Simulation summary

SiF4 adsorbed on bare Si(100), with buckled dimers (p(2×2)), coverage 0.85 per nm², intact / r²SCAN+rVV10 (remark: this method missed its lab check; at best metastable, as a reacted form is lower in r2SCAN+rVV10) / energy of adsorption, negative when adsorption is favorable -0.32 eV
Mo(PhEt)2 adsorbed on Mo(111), PhEt: ethylbenzene / rev-vdW-DF2 (remark: this method missed its lab check; some starts fell apart, so it may be short-lived) / E_ad (negative = bound) -2.07 eV / formation energy E_f with respect to solid molybdenum and gaseous CH4 and H2 14.27 eV
isobutane adsorbed on hydroxylated α-Al2O3(0001), with 15.3 bridging OH per nm², coverage 0.73 per nm², intact / ωB97M-V//r²SCAN+rVV10 (remark: not checked against measurements) / energy of adsorption, negative when adsorption is favorable -0.41 eV
Si2H6_ad on the Si-terminated (112) facet of tetragonal MoSi2 in the presence of 16.9 preadsorbed silicon atoms per nm², surface cell area 1.24 nm² / rev-vdW-DF2 (remark: this method missed its lab check on clean surfaces; the surface itself rearranges; the layer rearranges into a lower form than its reference; the layer has a lower arrangement that the search missed) / E_ad (negative = bound) -0.46 eV / change in E_ads with respect to the pristine surface (positive = less strongly bound) -0.07 eV
O2 on 1L h-BN, free-standing, non-dissociative adsorption, θ = 0.74 nm⁻² / r²SCAN+rVV10 (remark: not checked against measurements) / energy of adsorption, negative when adsorption is favorable -0.12 eV
SiCl4/GaP(110), clean surface, non-dissociative adsorption, θ = 0.80 nm⁻² / ωB97M-V//r²SCAN+rVV10 (remark: the same calculation in r2SCAN+rVV10 missed its lab check; at best metastable, as a reacted form is lower in r2SCAN+rVV10) / energy of adsorption, negative when adsorption is favorable -0.61 eV
TiCl4 adsorbed on GaAs(100)-(2×2), ending in As-S pairs, non-dissociative adsorption, θ = 0.78 nm⁻² / HSE06-D3//r²SCAN+rVV10 (remark: not checked against measurements) / energy of adsorption, negative when adsorption is favorable -0.96 eV
H2S on the clean diamond(100)-(2×1) surface with symmetric dimers, non-dissociative adsorption, θ = 0.99 nm⁻² / RPA+rSE@PBEsol//r²SCAN+rVV10 (remark: this method missed its lab check; at best metastable, as a reacted form is lower in r2SCAN+rVV10) / energy of adsorption, negative when adsorption is favorable -0.24 eV